vdW-DF2 run on Zr3Se2 (I4/mmm) finished: density of states within about 0.4 eV of the Fermi energy = 0.590 states/eV per atom
r2SCAN run on Ba5SrMg4 (P4/mmm) finished: unit-cell parameter a = 4.386 Å, lattice parameter c = 23.94 Å
r²SCAN+rVV10 run on VNi (P4/nmm), neutral V vacancy, 32-atom cell, Ni-rich finished: ΔE_f = 2.75 eV
r2SCAN run on Co5GeSi4 (P4/m), (110) surface plane, 4.5 Å film finished: specific surface energy = 2.10 J m-2
r²SCAN+D3(BJ) run on Hf3VS2Se6 (Cm) finished: ΔE_f = -1.41 eV/atom
SCAN run on KAlS2 (C2/c) finished: hole effective mass (harmonic mean over directions) = 2.368 m0, 50th-percentile optical transition energy = 7.765 eV
PBEsol run on HgZn4Te5 (R3m), (11-20) surface plane, 4.4 Å film finished: calculated lowest direct bandgap = 2.014 eV
LDA run on stannite Cu2ZnSiTe4 (I-42m), Ir substituting for Zn, 1 in 4 (remark: doubtful: it includes the strain energy of another functional's geometry) finished: substitution energy = 2.28 eV
PET-MAD-S 1.6 (machine-learned potential) run on ScRuGa (P-62m), neutral Ru-on-Ga antisite (next to 3 Ru and 6 Sc), 27-atom cell, from the pure elements finished: ΔE_f = 1.88 eV
LDA run on Ti8Ir2Ga (C2/m) finished: density of states within about 0.4 eV of the Fermi energy = 1.157 states/eV per atom
r2SCAN run on Mn4Ir7Ge6 (Im-3m), silver-for-iridium substitution (Ag_Ir) (6-fold site), 1 in 14 (remark: not the ground state) finished: substitution energy = 2.52 eV
SevenNet-l3i5 (machine-learned potential) run on IrP2 (P21/c) finished: ΔE_f = -0.74 eV/atom
r2SCAN run on Sc2VAlO6 (R3), zirconium-for-vanadium substitution (Zr_V), 1 in 4 finished: total spin moment per cell = 7 μB, largest single-site spin moment (m_max) = 1.800 μB
r²SCAN+rVV10 run on Ti2Pd2Ni2InAl (P-4m2) finished: density of states within about 0.4 eV of the Fermi energy = 0.721 states/eV per atom
sX-LDA run on BaWO4 (C2/c), antimony-for-tungsten substitution (Sb_W), 1 in 4 finished: calculated largest energy gap near the Fermi level = 3.870 eV, calculated ε(lowest unoccupied) − ε(highest occupied) = 0.000 eV, total spin moment per cell = 1 μB, largest single-site spin moment (m_max) = 0.452 μB
PBEsol run on Mn2PtNi9 (P-3m1), (0001) surface plane, 18.4 Å film (remark: doubtful) finished: spin polarization around the Fermi energy = -39.57 %
HSE06 run on V8Mo (I4/mmm), (100) surface plane, 4.5 Å film finished: work function Φ = 3.77 eV
r2SCAN run on Ba4Au3Al (Pmm2), neutral aluminum on the gold site (Al_Au) (site 1 of 3), 32-atom cell finished: max. displacement of host atoms = 0.221 Å
r²SCAN+D4 run on FrSrF3 (Pm-3m), neutral fluorine vacancy (V_F), 35-atom cell, from the pure elements finished: ΔE_f = 6.57 eV
PBEsol run on Ir2AlInO8 (P-1) finished: average volume per atom = 10.8 Å³/atom
rVV10+SOC run on YTiPt (P-62m) finished: average volume per atom = 21.0 Å³/atom
r2SCAN run on BaSr2O (Fd-3m), neutral strontium vacancy (V_Sr), 32-atom cell finished: mean radial shift ⟨Δr⟩ of the defect's first neighbours (negative if inward) = 1.849 Å, max. displacement of host atoms = 1.849 Å
PBEsol run on WRh3 (Pmmn), (001) surface plane, 9.5 Å film finished: work function Φ = 5.07 eV
BEEF-vdW run on Cs3RbF8 (Immm) (remark: doubtful: it includes the strain energy of another functional's geometry) finished: formation energy referenced to the I4/mmm phases of CsF2 and RbF2 = 3.781 meV atom⁻¹